Calculated properties

r²SCAN predicts that Pb$_7$SeTe$_6$ in C2/m, #12 ((001) biaxial strain, ε = +1.6%) has a computed band gap of 0.76 eV.

AM05 gives lutetium(III) fluoride in P$\bar{3}$m1, #164 (-3.6% axial strain along [0001] at fixed cross-section) a computed band gap of 6.81 eV.

PBE+D2 predicts that ScNbSi$_2$ in Amm2, #38 has a computed band gap of 0.00 eV.

GGA-PBE gives WMoGe$_2$Si$_2$ in P4mm, #99 (uniaxially strained by +0.5% along [110]) a computed band gap of 0.00 eV.